| Crystal | Symmetry | Functional | Mean first-shell distance ⟨R⟩ for the Ag site [Å] |
|---|---|---|---|
| Ag₅In₄Sn | Cm | r2SCAN meta-GGA | 2.989 |